1. TiAl (titanium aluminide) (P4/mmm), V_Al–Br complex, Br with 8 Ti and 4 Al neighbors: PBEsol on rescaled r2SCAN geometries (remark: not checked against measurements; run without spin, though r2SCAN would give the crystal moments) binding energy of interstitial bromine to the vacancy excluding ZPE (positive for attraction) 4.34 eV, E$_{b}$(Br–vacancy) for interstitial Br (positive = bound, incl. r²SCAN ZPE) 4.37 eV